HSE06 gives a substitutional S dopant (S<sub>Si</sub>) in c-Si (+1 charge state with 1 unpaired e⁻) (remark: from a small supercell, whose images affect the defect strongly) a S–Si distance to the 3 nearest Si neighbors of 2.43 Å, a spring constant along the S–Si axis for each of the 3 nearest Si atoms of 0.5 eV/Å², an interatomic distance r(S–Si) to the 4th closest Si atom of 2.44 Å and a bond-stretching force constant k between S and its 4th closest Si atom of 1.9 eV/Å².
PBEsol gives N-site S (S<sub>N</sub>) in beta-Si<sub>3</sub>N<sub>4</sub> (N(2c) site on the C<sub>3</sub> axis, defect charge +1) (remark: its small supercell probably lowers the symmetry) a S–Si distance to the 3 nearest Si neighbors of 2.10 Å and a spring constant along the S–Si axis for each of the 3 nearest Si atoms of 11.9 eV/Å².